Computed values

The etch step (*CH2)Si(CH3)3 + HF(g) + NH3(g) → *CH3 + NH3(g) + SiF(CH3)3(g) (HF breaking the last Si-C back bond, with NH3 as the proton's relay) on α-cristobalite SiO2(101) surface with 4.9 single silanols/nm² (1.63 nm² supercell) was studied in HSE06-D3(BJ)//r2SCAN+rVV10 with a ωB97M-V cluster correction (remark: not checked against measurements), where its energy of co-adsorption of both molecules prior to reaction (exothermic negative) equals -1.46 eV, its energy of the separated products relative to the separated reactants equals -1.20 eV, its reaction energy ΔEr (free reactants to adsorbed products, desorption excluded) equals -2.17 eV and its product desorption energy (total for both gas molecules) equals 0.98 eV.